Computed values

Formula  Case  Theory  Remark  B$_{H}$ [GPa]  VRH shear modulus [GPa]
ZrO$_{2}$ in the polar orthorhombic Pca2_1 structure with Sr replacing 3.12% of the cations and O vacancies on 1.56% (compensating) and 1.56% (uncompensated) of the O sites  zero stress, one Zr$_{31}$SrO$_{62}$ special quasirandom structure (SQS)  r2SCAN+rVV10  not checked against measurements  199  99
Ga–Sc co-doped polar o-phase Hf$_{0.5}$Zr$_{0.5}$O$_{2}$ (Pca2_1) with Ga on 3.12% and Sc on 3.12% of cation sites, compensated by vacancies on 1.56% of O sites  zero stress, one Hf$_{15}$Zr$_{15}$GaScO$_{63}$ special quasirandom structure (SQS)  r²SCAN  not checked against measurements  206  100
Pca21 HfO$_{2}$ with S replacing 3.12% of the anions  fully relaxed Hf$_{32}$O$_{62}$S$_{2}$ supercell  GGA-PBEsol  not checked against measurements  212  105
polar o-HfO$_{2}$ with 6.25% of the cations replaced by La, placed by filling adjacent cation planes normal to its b axis in turn, and 1.56% of the O sites vacant for compensation  fully relaxed Hf$_{30}$La$_{2}$O$_{63}$ supercell  DFT-LDA  not checked against measurements  218  108
polar orthorhombic (Pca21) Hf$_{0.25}$Zr$_{0.75}$O$_{2}$ with Si on 3.12% of the cation sites  zero stress, one Zr$_{24}$Hf$_{7}$SiO$_{64}$ special quasirandom structure (SQS)  HSE  not checked against measurements  191  97
N,H-codoped tetragonal ZrO$_{2}$ (P42/nmc) with anion-site fractions of 1.56% N and 1.56% H  fully relaxed Zr$_{32}$O$_{62}$NH supercell  r2SCAN+rVV10  not checked against measurements  193  77
tetragonal (P42/nmc) phase of ZrO$_{2}$ doped with Ho on 12.5% of cation sites, with 3.12% of the O sites vacant for charge compensation  zero stress, one Zr$_{28}$Ho$_{4}$O$_{62}$ special quasirandom structure (SQS)  r2SCAN+rVV10  not checked against measurements  191  69
polar orthorhombic (Pca21) HfO2 with Se on 3.12% of the anion sites  stress-free, Hf32O62Se2 cell  HSE  not checked against measurements  205  101
tetragonal P42/nmc ZrO$_{2}$ co-doped with La on 3.12% of cation sites and H on 1.56% of anion sites  zero stress, one Zr$_{31}$LaO$_{63}$H special quasirandom structure (SQS)  r2SCAN+rVV10  not checked against measurements  188  68
cation-codoped polar orthorhombic HfO$_{2}$ containing Mg (3.12% of cation sites) and W (3.12% of cation sites)  zero stress, one Hf$_{30}$MgWO$_{64}$ special quasirandom structure (SQS)  GGA-PBEsol  not checked against measurements  209  108